Simulation summary

low-density non-crystalline InGaZnO₄ (mass density 4.75 g/cm³), O atom (neighbours Ga at 1.87 Å (which has 4 O), In at 2.11 Å (4 O), In at 2.12 Å (5 O); 3.29 Å from the defect) at an O vacancy (charge 0; the missing O was bonded to 3 In and 1 Ga; nearest metals In at 1.6 Å, In at 2.2 Å, In at 2.5 Å, Ga at 2.6 Å and Zn at 3.4 Å)
functional: LAK on r²SCAN geometries
remark: such values missed their lab check; a learned potential made the glass
quadrupole coupling C_Q of ¹⁷O: 4.83 MHz
field-gradient asymmetry η: 0.70